Simulation summary

Calculations on Cd2HgTe3 in Imm2, #44 with HSEsol yield a V/N of 33.9 Å3/atom.
With r2SCAN+rVV10, we obtain for VMn2SbTe2 in Cmcm, #63 a V/N of 22.6 Å3/atom.
Calculations on Be4P2S in R-3m with r2SCAN+rVV10 yield a V/N of 14.1 Å3/atom.
With r2SCAN+rVV10, we obtain for NbIn3S6 in I-4m2, #119 a mass per unit volume of 4.70 g/cc, an energy relative to competing phases of 16 meV atom⁻¹, a cohesive energy (E_coh) of 4.22 eV per atom and a density of states at the Fermi level of 0.03 per eV per atom.
Calculations on Co2Ni2LaCa3N4 in Cmm2, #35 with DFT (r2SCAN) yield an enthalpy of formation of -0.78 eV per atom.
With HSE06 fit to orders, we obtain for Ti2VO5 in Cc (transition: Néel) a mean-field T_N from exchange constants fitted to magnetic orderings in HSE06 of 140 K, a Weiss temperature θ from exchange constants fitted to HSE06 spin-configuration energies of -119 K, a magnon bandwidth from HSE06 energy mapping of 28 meV and a magnon velocity from HSE06 energy mapping of 12.1 km s⁻¹.
Calculations on Y2MoO7 in P2_1, #4 with r2SCAN+rVV10 yield a mass per unit volume of 5.05 g/cc, an energy relative to competing phases of 87 meV atom⁻¹ and a cohesive energy (E_coh) of 6.32 eV per atom.
With r2SCAN+rVV10, we obtain for Zr2Sc7S11 in P-1, #2 a mass per unit volume of 3.72 g/cc, an energy relative to competing phases of 35 meV atom⁻¹, a cohesive energy (E_coh) of 5.91 eV per atom and a density of states at the Fermi level of 0.36 per eV per atom.
With DFT (r2SCAN), we obtain for a (101)-oriented LiLuN4O12 surface in I-4, #82 (remark: may be polar) a surface energy per unit area of 0.08 J m-2.
With DFT (r2SCAN), we obtain for La12CoNiSb10Te2 in Pmm2 a total magnetic moment per atom of 0.06 μ_B/atom.
Calculations on WY2BaTe6 in Cm, #8 with DFT (r2SCAN) yield an enthalpy of formation of -1.15 eV per atom.
With r2SCAN+rVV10, we obtain for Mo2Au2CoTe5 in P2_1/m, #11 a mass per unit volume of 9.23 g/cc, an energy relative to competing phases of 51 meV atom⁻¹ and a density of states at the Fermi level of 0.14 per eV per atom.
With r2SCAN+rVV10, we obtain for Mo3CoTe4 in P-1, #2 a bulk modulus B of 50 GPa.
With r2SCAN+U, we obtain for FeLi2O3 in Cmc2_1, #36 a shear modulus of elasticity of 27 GPa and a Young's modulus (Y) of 73 GPa.
Calculations on CuPdC in P-3, #147 with DFT (r2SCAN) yield a total magnetic moment per atom of 0.00 μ_B/atom.
With r2SCAN+rVV10, we obtain for InY4N5 in R-3m, #166 an enthalpy of formation of -1.63 eV per atom.
Calculations on NiN2O2F4 in C2/m with r2SCAN+rVV10 yield an enthalpy of formation of -1.10 eV per atom.
With r2SCAN+rVV10, we obtain for NiBi2SiS6 in Pnma, #62 a mass per unit volume of 4.78 g/cc, an energy relative to competing phases of 93 meV atom⁻¹ and a cohesive energy (E_coh) of 3.79 eV per atom.
With DFT (r2SCAN), we obtain for Ti2AlN3 in Cmcm, #63 a V/N of 9.6 Å3/atom.
With PBEsol+DMFT at 600 K with a fixed double counting, paramagnetic, we obtain for PdMn3 in P-4m2, #115 a paramagnetic DMFT band gap of 0.0 eV, a maximum root-mean-square z component of the instantaneous local moment in DMFT of 3.86 μB and a largest screened local moment along one axis from paramagnetic DMFT of 3.70 μB.
Calculations on LaLi6As3 in Pnma, #62 with DFT (r2SCAN) yield an enthalpy of formation of -1.00 eV per atom.
With r2SCAN with independent particles and HSE06's gap, we obtain for Mn2SiO4 in Fddd, #70 (gap: HSE06, wavelength: 589, thickness: 500) a polarization anisotropy of the absorption onset of 0.40 eV, an absorption coefficient at 589 nm of 0.00 per μm, a theoretical maximum solar cell efficiency for a film 500 nm thick of 0.1 %, an electronic contribution to the relative permittivity at the independent-particle level of 3.41 and an Abbe number of 36.9.
With DFT (r2SCAN), we obtain for RuWHf in P4mm, #99 an enthalpy of formation of -0.46 eV per atom.
Calculations on Fe2AlIrO6 in Pnnm with DFT (r2SCAN) yield an enthalpy of formation of -1.71 eV per atom.
With DFT (r2SCAN), we obtain for Ga5Cu3Ba in I4mm, #107 an enthalpy of formation of -0.23 eV per atom.
Calculations on Na2NbSe3 in P-31m with r2SCAN+rVV10 yield a V/N of 22.6 Å3/atom.
With DFT (r2SCAN), we obtain for Sn3PtTa2 in Cmmm, #65 an enthalpy of formation of -0.03 eV per atom.
Calculations on Ag3Cl2F in I4/mmm, #139 with AFQMC on cohesion (against r2SCAN) yield an AFQMC correction to E_coh of 0.03 eV per atom.
Calculations on Ga2SiO5 in P2_1/m, #11 with DFT (r2SCAN) yield a mass per unit volume of 4.88 g/cc, an energy relative to competing phases of 27 meV atom⁻¹ and a cohesive energy (E_coh) of 5.48 eV per atom.
With DFT (r2SCAN), we obtain for Ru3O4 in P2/m, #10 a total magnetic moment per atom of 0.02 μ_B/atom.
Calculations on NaAgFe2S4 in Pc with DFT (r2SCAN) yield a shear modulus of elasticity of 13 GPa and a Young's modulus (Y) of 37 GPa.
Calculations on AlBeZnSi2BN6 in P1, #1 with DFT (r2SCAN) yield a V/N of 8.8 Å3/atom.